DFT results

compound  symmetry  system  functional  remark  result
amorphous Si3N4 with 4.3×10¹⁴ cm⁻² NH2 and 4.3×10¹⁴ cm⁻² NH  -  reaction RuCpEt(CO)2 → RuC9H10O2* (in which the surface's Si-N bond parts; RuCpEt(CO)2 = dicarbonyl(cyclopentadienyl)(ethyl)ruthenium), 1.16 nm² surface unit cell  ωB97M-V//r²SCAN+rVV10  not checked against measurements; its edge-sharing tetrahedra may be unusually reactive; one patch of a glass that a learned potential made; the slab has a lower form  reaction energy with the products still adsorbed, referenced to the separated reactants -0.85 eV
gas-phase reaction Ru(dmbd)(CO)3 → Ru(dmbd)(CO)2 + CO  -  dmbd: 2,3-dimethylbutadiene  PBE0-D3(BJ)  this method missed its lab check  BDE_298 181.5 kJ mol⁻¹; ΔS(298 K, 1 bar) for the reaction 167 J/(mol K)
reaction Ru(acac)3* + H* → Ru(acac)2* + Hacac* on Ru(10-15)  -  Hacac: acetylacetone (enol), acac: acetylacetonate  r²SCAN+rVV10//rev-vdW-DF2  the same calculation in rev-vdW-DF2 missed its lab check; a lower path, on which other bonds change too, may exist; the barrier may be far too high, as the path may not begin at the reactant's lowest pose; only an estimate, as no saddle converged  activation barrier with respect to the separately adsorbed reactants 1.93 eV
amorphous SiOCN with 11% H (modelled as Si40O40N18C10H14)  -  reaction Si-N + HF → Si-F + H-N of one molecule with one Si-N bond, at one 1.72 Å bond picked as typical, with the attacked Si bonded to 2 O and 2 N, and the leaving N to 3 Si at angles of 118° and 118° to the bond  PBE0-D3(BJ) on r²SCAN+rVV10 geometries  the glass is a bond-switching model  calculated band gap at Γ of the host cell before the molecule is added 6.04 eV; calculated zone-centre energy gap of the cell before the neighbouring molecule reacts 6.03 eV
GaN(0001), with OH on three in four of the top Ga atoms and H2O on the rest  -  band of the O-H stretch of hydrogen-bonded OH bonded to Ga (one mode per cell), 1.0 nm² cell  GGA-PBEsol  not checked against measurements; the slab has an unscreened polarization field  out-of-plane IR intensity per cell 3.6 km/mol
otherwise H-covered Si(001)-2×1 with rebonded SB steps  -  reaction Si2H6(g) → Si2H5* + H* (dissociative adsorption; Si2H5 goes to the Ge atom and H to the Si atom) at two neighbouring rebonded atoms at a step's foot (bare Si and bare Ge), 4.73 nm² cell  r²SCAN+rVV10  not checked against measurements  adsorption energy before reaction (negative if bound) -0.53 eV; ΔE_rxn from the separated reactants to the product -2.44 eV
carborundum  No. 186  C primary knock-on atom (PKA), 4H polytype, on one of the polytype's inequivalent sites, bonded to 4 Si, 192-atom cell at 0 K, kicked about 3° off [11-20], 36° from pointing at a bonded neighbour, on a line that passes 0.2 Å from the C atom 3.1 Å ahead, one trajectory after a recoil of 20.6 eV  PBEsol on r²SCAN geometries  not checked against measurements  highest potential energy of any trajectory frame, referenced to the ideal crystal 16.18 eV
polar orthorhombic (Pca21) Hf0.5Zr0.5O2 with Ca on 6.25% of the cation sites and compensating vacancies on 3.12% of the O sites  -  cell and ions relaxed to zero stress, single Hf15Zr15Ca2O62 SQS cell  HSE  not checked against measurements  calculated band gap (counting any defect levels) 5.2 eV
OH-terminated amorphous SiO2 (4.1 OH nm⁻²)  -  Cl atom (in Cl2HSi; bonded to Si; one of 2 alike) of the adsorbed product of the step O-H* + SiHCl3 → O-SiHCl2* + HCl, surface concentration Γ = 0.69 nm⁻²  r²SCAN+rVV10  one small patch, and a learned potential made the glass; the surface is metastable, as it has a lower form; the product may have lower forms  d(Cl–Si) 2.03 angstrom; vertical distance above the highest heavy atom of the adsorbate-free surface 1.7 angstrom
an O vacancy near the interface of amorphous Al2O3 on bixbyite In2O3(001)  -  4.7 Å into the bixbyite In2O3 from interface 1, at a site bonded to 4 In  HSE  one site in one model  total spin magnetic moment (q = +2) 0.00 μB; shortest In···In separation across the vacancy, charge state +2 3.58 angstrom
titanium(III) nitride  No. 225  uniaxial deformation normal to the (110) planes, Poisson effect suppressed  r²SCAN  not checked against measurements; run without spin, though a magnetic state lies lower at the highest stress; in r2SCAN an instability sets in before the peak  ideal strength under uniaxial strain (first maximum of the true stress) 58.5 GPa; engineering tensile strain at peak stress 30 %; ideal strength normalized by the longitudinal modulus 0.104
InGaZnO4 in the amorphous phase  -  O atom (neighbours Zn at 1.94 Å (which has 5 O), Zn at 2.00 Å (4 O), In at 2.06 Å (5 O), Zn at 2.20 Å (6 O); 3.27 Å from the defect) at an O vacancy holding one H (charge -1; as H on metal; the missing O was bonded to 3 In and 1 Ga; nearest metals In at 2.1 Å, In at 2.3 Å, Ga at 2.4 Å, In at 2.6 Å and Ga at 3.7 Å)  HSE06 ΔSCF on r²SCAN geometries  not checked against measurements; a learned potential made the glass; metals trap two of the electrons, and in HSE06 such forms are almost never as stable as charge +1; without the cell's charged background, about 0.2 eV higher per unit of positive charge  O 1s binding energy relative to the average for oxygen in the defect-free film -0.93 eV
elementary step CH3CH2C* + * → CH3CHC* + H* on Ir(211)  -  -  harmonic transition-state theory on rev-vdW-DF2  this method missed its lab check on barriers  lg(k_fwd/s⁻¹) at 200 °C 8.8; lg(k_fwd/s⁻¹) at 300 °C 9.5; lg(k_fwd/s⁻¹) at 400 °C 9.9; log10(k_rev/s⁻¹) at 300 °C, per site at unit coverages 6.4
polar orthorhombic (Pca21) Hf0.5Zr0.5O2 with Pb on 3.12% of the cation sites and compensating vacancies on 1.56% of the O sites  -  zero stress, single Zr16Hf15PbO63 SQS, single domain, axis 1 ∥ long axis, axis 3 ∥ P (fluorite reference)  r²SCAN+rVV10  not checked against measurements  C11 373 GPa; C22 372 GPa; C33 370 GPa; C23 120 GPa; C13 108 GPa; C12 140 GPa
gas-phase silylation Al(CH3CH(CH3)O)(CH3)2 + SiH4 → Al(SiH3)(CH3)2 + CH3CH(CH3)OH  -  -  transition-state theory with Eckart tunneling on r²SCAN-D4//ωB97X-D3(BJ)  not checked against measurements  log10 k at 100 °C (high-pressure limit, k in cm³ molecule⁻¹ s⁻¹) -28.3; log10 k at 200 °C (high-pressure limit, k in cm³ molecule⁻¹ s⁻¹) -25.1; log10 k at 300 °C (high-pressure limit, k in cm³ molecule⁻¹ s⁻¹) -23.0; log10 k at 400 °C (high-pressure limit, k in cm³ molecule⁻¹ s⁻¹) -21.5
[RuF6]²⁻ anion in water  -  octahedral coordination, spin triplet  ωB97M-V/SMD//B3LYP-D4 with 12 explicit outer waters  -  total IAO charge on the outer water molecules -0.30 e
interstitial H in amorphous In-Ga-O with an In/Ga atomic ratio of 1/1  -  number of atoms: 180, sample index: 4, Fermi level: CBM, reference: ½H2  HISS  a learned potential made the glass; not checked against measurements; includes a lasting rearrangement of the glass  formation energy E_f at the most favorable site for OH with two neighboring trapped electrons at charge -1 -0.82 eV
Si_W defect in a free-standing 2H-WS2 monolayer  -  -  HSE  a charge is only barely stable; such values missed their lab check  (+/0) thermodynamic transition level above the valence band edge 0.09 eV; (+/0) thermodynamic transition level below the conduction band edge 2.27 eV; (+1/0) transition level referenced to vacuum -6.02 eV
O dangling bond with two Hf back bonds close to the interface of amorphous HfO2 on monolayer WSe2  -  distance from interface 2 into the amorphous HfO2: 1.4 Å  HSE06+D3(BJ)  one site in one model; one charge is only metastable; this method missed its lab check  Et − EV (0/-1, ML WSe2) -1.15 eV
interstitial H in amorphous In-Zn-O with an In/Zn atomic ratio of 1/5  -  150-atom supercell, sample 2  HISS  a learned potential made the glass; not checked against measurements  (+1/-1) transition level below the conduction band minimum (most stable site for each charge state, hydride only for charge -1) -0.89 eV; energy separation EC − ET for the +1/-1 transition between the lowest-energy sites of the two charge states -0.89 eV
L12 Al3Sc  Pm-3m  Cr on Sc's site  r²SCAN  not checked against measurements  relaxation volume -6.7 Å3; on-site magnetic moment of the solute 3.1 μB; defect-induced change in total magnetic moment 3.1 μB; biaxial strain coefficient of the formation energy, (001) plane, tensile strain positive 63 meV/%; dE_f/dε (uniaxial stress ∥ [100], tensile ε > 0) 26 meV/%
AsHBr + Br⁺ + 2e⁻ channel in the electron ionization of gas-phase AsHBr2  -  -  r²SCAN-D4//ωB97X-D3(BJ)  not checked against measurements  thermochemical threshold Eth(0 K) 14.43 eV
reaction CF3CH=CHCF3(g) + e⁻ → CF3CHCHCF2(g) + F⁺(g) + 2e⁻  -  parent molecule: (E)-1,1,1,4,4,4-hexafluoro-2-butene  ωB97M-V//ωB97X-D3(BJ)  -  thermochemical threshold Eth(0 K) 22.22 eV
h-BN on monolayer MoS2  -  mean line of the regular B atoms inside the h-BN in a stack  HSE06 ΔSCF on HSE06+D3(BJ) geometries  one small model of the interface  core-level B 1s binding energy (from the valence band maximum of monolayer MoS2, calibrated to one measured line) 188.67 eV
orthorhombic (oIII, Pca2_1) Hf0.5Zr0.5O2 with 3.12% of its oxygen sites left vacant without charge compensation  -  (111) film, -2% epitaxial strain, one Hf16Zr16O62 SQS supercell  r²SCAN  not checked against measurements  unit-cell parameter a 5.213 angstrom; b-axis lattice parameter 5.020 angstrom; unit-cell dimension along the c axis 5.025 angstrom
otherwise H-covered Ge(001)-2×1, with its top layer of Si  -  band of the bend of H bonded to two Si (the lower in wavenumber of 2 such; one mode per cell) at the reacting site after the step Cl* + H* → HCl(g) (with both atoms from the first of two neighbouring top atoms that aren't dimerised (SiH-Cl and SiH-H); each site atom also has an outer H), 2.6 nm² supercell  GGA-PBEsol  the product may have lower forms  harmonic frequency ω 511 cm⁻¹
amorphous In-Ga-Zn oxide (In:Ga:Zn = 2:1:1)  -  O atom (bonded to 1 In, 2 Ga and 1 Zn; 3.59 Å from the defect) at interstitial H (charge -1; as H on metal; nearest metals Zn at 1.6 Å, Zn at 1.7 Å, In at 2.6 Å, Ga at 2.9 Å and Zn at 3.2 Å)  r²SCAN  not checked against measurements; a learned potential made the glass; usually not the lowest form at this charge; includes a lasting rearrangement of the glass; without the cell's charged background, about 0.2 eV higher per unit of positive charge; with the core hole its sign may differ  initial-state O 1s binding energy relative to the average for oxygen in the defect-free film 0.14 eV; change in the atom's initial-state O 1s binding energy on introducing the defect -0.04 eV
gas-phase reaction NiI2 + H2 → NiHI + HI  -  -  transition-state theory on ωB97M(2)//PBE0-D3(BJ)  not checked against measurements; the saddle lies below the separated products; oxidative addition wasn't searched  log10 of the pseudo-first-order rate coefficient (s⁻¹) at 200 °C under 100 Pa of the co-reactant -9.2; log10 of the pseudo-first-order rate coefficient (s⁻¹) at 300 °C under 100 Pa of the co-reactant -6.0; log10 of the pseudo-first-order rate coefficient (s⁻¹) at 400 °C under 100 Pa of the co-reactant -4.1
gas-phase dissociative ionization e⁻ + ZnMe(OtBu) → ZnMe⁺ + OtBu + 2 e⁻  -  -  r²SCAN-D4//ωB97X-D3(BJ)  not checked against measurements  thermochemical threshold Eth(0 K) 11.12 eV
zirconium(IV) oxide  No. 137  Mg replacing Zr  r²SCAN with HSE06 band edges  a further charge may be stable  most positive thermodynamically stable charge state 2 e; lowest stable net charge -2 e
Al(N(CH3)2)(acac) adsorbed on Al/Co-terminated CoAl(110)  -  acac: acetylacetonate  optB88-vdW//rev-vdW-DF2  the same calculation in rev-vdW-DF2 missed its lab check  formation energy referenced to solid Al and gas-phase CH4, H2O, NH3 and H2 2.37 eV
reaction Mo(PhEt)2* → Mo(cyclo[C(CHCH3)CHCHCHCHCH])(PhEt)* + H* on Mo(110) precovered with 0.6 PhEt per nm²  -  1.75 nm² cell, PhEt: ethylbenzene  r²SCAN+rVV10//rev-vdW-DF2  the same calculation in rev-vdW-DF2 missed its lab check on clean surfaces' barriers; any barrier to entering the layer is left out  transition-state energy relative to the gas-phase reactant -1.99 eV